{"formula": "MgO(100) (clean surface)", "case": "surface Mg atom (bonded to 5 O, and to Cl of the adsorbate; level with the adsorbate-free surface's top heavy atom; one of 2 alike) beside intact adsorbed AlCl3, coverage 0.71 per nm²", "xc": "HSE06 ΔSCF on r2SCAN+rVV10 geometries", "remark": "its lab check passed, but had no case like this; its calibration, in a metal, may not carry over", "core-level Mg 2p3/2 binding energy (from the vacuum level of the adsorbate-free surface, calibrated to one measured line) [eV]": 53.96}